Calculated properties

formula; symmetry; functional; result
monoclinic Fe2PbKBr8; C2/m, no. 12; r2SCAN+U+rVV10; ΔHf -0.9 eV per atom
rhombohedral Mo3Ta2; R-3m, no. 166; r2SCAN; "imaginary part of the interband dielectric function at 3 eV 25; imaginary part of the interband dielectric function at 5 eV 20"